Calculated properties

compound; space group; case; theory; result
AgZnGaTe3; Cm; Pb substituting for Ga, 25% Pb; r2SCAN+SOC; "calculated widest DOS gap near the Fermi level EF 0.220 eV; calculated HOMO-LUMO gap 0.000 eV"
tetragonal In4NAs3; P-4m2; neutral N self-interstitial (N_i), 32-site supercell, all Δμ = 0 relative to the elemental phases; PET-OMat-S (machine-learned potential); E_form 0.54 eV
orthorhombic CaZn2GaAl; Imm2; (100) facet, film thickness 12.2 Å; HSE; calculated bandgap 0.00 eV
CoPt3; -; (111) slab, t ≈ 11 Å, outermost Co atoms replaced with Ti; HSE03; "average DOS within approximately ±0.2 eV of the Fermi level 0.657 states/eV per atom; spin polarization P close to the Fermi level 9.47 %; maximum atom-resolved spin moment 2.529 μ_B"